First-principles data

We ran WC on the (0001) surface of CoIr2 in P-3m1 (12.7 Å film) (remark: doubtful: it includes the strain energy of another functional's geometry) and found that its surface energy is 2.17 J/m².
We ran PBE on the (11-20) surface plane of trigonal ordered Na$_{0.5}$Li$_{0.5}$AlS$_{2}$ in No. 156 (3.8 Å film) and found that its surface energy is 0.01 J/m².
We ran PBEsol on the (0001) surface of akimotoite (MgSiO3) in R-3 (18.3 Å film) (remark: doubtful: it includes the strain energy of another functional's geometry) and found that its surface energy is 1.08 J/m².
We ran PBE on the (001) surface plane of orthorhombic Ta$_{2}$VSi$_{6}$ in No. 21 (6.5 Å film) and found that its surface energy is 2.30 J/m².
When the (010) surface plane of orthorhombic Cd$_{3}$S$_{2}$Se in No. 44 (18.8 Å film) is calculated with PBEsol, the surface energy is 0.43 J/m².
When the (110) surface plane of tetragonal Li$_{2}$ClF in No. 123 (11.8 Å film) is calculated with r2SCAN+D3(BJ), the surface energy is 0.05 J/m².
We ran MS2 on the (11-20) surface plane of trigonal TiSiC$_{2}$ in No. 156 (9.7 Å film) (remark: doubtful: it includes the strain energy of another functional's geometry) and found that its surface energy is 2.00 J/m².
When the (111) surface of L12 HfAl3 in Pm-3m (11.7 Å film) is calculated with r2SCAN (remark: doubtful: it includes the strain energy of another functional's geometry), the surface energy is 1.09 J/m².
When the (10-10) surface plane of rhombohedral ordered Mg$_{0.5}$Zn$_{0.5}$O in No. 166 (3.5 Å film) is calculated with SevenNet-l3i5 (machine-learned potential), the surface energy is 1.39 J/m².
When the (100) surface plane of tetragonal MoCoNiCu in No. 119 (3.6 Å film) is calculated with PET-OMAD-S (machine-learned potential), the surface energy is 2.33 J/m².
We ran PET-OMat-S (machine-learned potential) on the (001) surface plane of cubic V$_{4}$GaS$_{8}$ in No. 216 (9.6 Å film) and found that its surface energy is 0.28 J/m².
When the (100) surface of Cd5Se2Te3 in I-4m2 (9.0 Å film) is calculated with r2SCAN+D4 (remark: doubtful: it includes the strain energy of another functional's geometry), the surface energy is 0.36 J/m².
We ran PET-OMat-S+D3(BJ) (machine-learned potential) on the (11-20) surface of GdLaO3 in P3m1 (3.8 Å film) and found that its surface energy is 1.17 J/m².
We ran LDA on the (101) surface plane of tetragonal Hf$_{2}$Si in No. 140 (6.0 Å film) and found that its surface energy is 2.48 J/m².
We ran PET-OMat-S (machine-learned potential) on the (010) surface of BaZn2As2 in Pnma (6.3 Å film) and found that its surface energy is 0.51 J/m².
When the (010) surface of PtNiGe2 in Pmc21 (6.0 Å film) is calculated with PBE (remark: doubtful: it includes the strain energy of another functional's geometry), the surface energy is 1.64 J/m².
When the (100) surface plane of orthorhombic PtPdSi$_{2}$ in No. 31 (8.8 Å film) is calculated with PET-OMAD-S (machine-learned potential), the surface energy is 1.62 J/m².
When the (001) surface of Ti2GeSi3 in P2/c (4.3 Å film) is calculated with rev-vdW-DF2 (remark: doubtful: it includes the strain energy of another functional's geometry), the surface energy is 1.89 J/m².
When the (010) surface plane of orthorhombic ordered Ge$_{0.5}$Si$_{0.5}$O$_{2}$ in No. 65 (12.2 Å film) is calculated with r2SCAN+D3(BJ), the surface energy is 1.49 J/m².
We ran PET-OMat-S (machine-learned potential) on the (11-20) surface of FeCoNi in P3m1 (3.8 Å film) and found that its surface energy is 2.36 J/m².
When the (100) surface of In5N4As in Imm2 (3.7 Å film) is calculated with PBE, the surface energy is 0.64 J/m².
We ran PBE on the (100) surface plane of tetragonal LiBGeO$_{4}$ in No. 82 (6.8 Å film) (remark: doubtful: it includes the strain energy of another functional's geometry) and found that its surface energy is 1.30 J/m².
We ran PET-OMat-S (machine-learned potential) on the (010) surface of WNb in Cmmm (9.1 Å film) and found that its surface energy is 2.59 J/m².
We ran PBEsol on the (100) surface of CuBiOTe in P4/nmm (8.0 Å film) and found that its surface energy is 0.40 J/m².